Calculated properties

According to r2SCAN meta-GGA, TiPtIn in P6$_3$/mmc has an E$_f$ of -0.7 eV/atom.
According to RPA@r2SCAN, tetragonal ordered ReAl₀.₅Ga₀.₅Si in P4mm (SL with (m, n) = (1, 1)) has an E$_f$ of -0.4 eV/atom.
At the SevenNet-l3i5 (machine-learned potential) level, PtAlIn in P4/nmm (1 + 1 superlattice) shows an E$_f$ of -0.7 eV/atom.
At the RPA@r2SCAN level, FeSi$_2$ in P4/mmm shows an E$_f$ of -0.2 eV/atom. Measurements on FeSi2 (P4/mmm) find a formation enthalpy of -77.8 kJ/mol (tetragonal).
According to GGA-PBEsol, Ag$_2$BiSb in Pmma (1/1 SL) has an E$_f$ of 0.1 eV/atom.
According to GGA-PBEsol, Ti$_2$TaNbC$_3$ in P2$_1$/m (2/2 SL) has an E$_f$ of -0.8 eV/atom.
According to GGA-PBEsol, ScInNb$_2$O$_8$ in P2$_1$ (2/2 SL) has an E$_f$ of -2.7 eV/atom.
According to HSE06 hybrid DFT, ScHf2P in Cmcm has an E$_f$ of -0.8 eV/atom.
According to r2SCAN meta-GGA, ZrPt$_2$Ga in P6$_3$/mmc has an E$_f$ of -1.1 eV/atom.
According to PET-OMat-S (machine-learned potential), Ni6MnBi in Fm-3m (1 + 1 superlattice) has an E$_f$ of 0.1 eV/atom.
According to GGA-PBEsol, orthorhombic Ti-Co-Rh-Cu compound Ti₂CoRhCu₂ in #38 (SL with (m, n) = (1, 1)) has an E$_f$ of -0.4 eV/atom.
At the DFT-LDA level, PbGe5 in P21/m (remark: doubtful: it includes the strain energy of another functional's geometry) shows an E$_f$ of 0.1 eV/atom.